Computed values

intermetallic V4Ni3Co in P4/mmm, No. 123 by GGA-PBEsol => energy of formation -0.04 eV/atom
WZn12 in Im-3 by LDA (VWN) => density of states within about 0.4 eV of the Fermi level 0.302 states/eV per atom